Calculated properties

## Na$_2$KPS$_4$ (space group #121), cell parameters taken from Na$_2$TlPS$_4$
DD-r²SCANH results
theoretical band gap: 4.96 eV